crystal; space group; system; method; remark; result
LuYO4; -; (010)-oriented slab, ~7 Å thick, indexed on the ordered crystal's axes, outermost Lu replaced by Sc; HSE; -; electron affinity χ 1.29 eV
rhombohedral Ta3Mo2; R-3m; neutral Ta-site vacancy (next to 6 Mo and 8 Ta), 35-atom supercell, Ta-rich conditions; r2SCAN-L; doubtful: it includes the strain energy of another functional's geometry; defect formation energy 4.73 eV
CoSb2O3Br2; -; substitutional Pb on the Sb site in a sheet, 12.5% Pb doping; GGA-PBEsol; not the ground state; "calculated largest gap near E_F 0.461 eV; calculated HOMO-LUMO energy gap ΔE_HL 0.000 eV"
Sc2Pd5Al; Pbam; Pt substituting for Pd (next to 2 Al, 7 Pd and 4 Sc), 1 in 20; LDA; -; average DOS within approximately ±0.4 eV of the Fermi level 0.530 states/eV per atom